compound	symmetry	functional	result
Ca3NP	P63/mmc	r2SCAN meta-GGA	maximum zone-centre vibrational frequency of the computational cell 653.4 cm⁻¹
Mg2AgPtSb2	P-4m2	GGA-PBEsol	mean atomic volume 21.5 Å³ per atom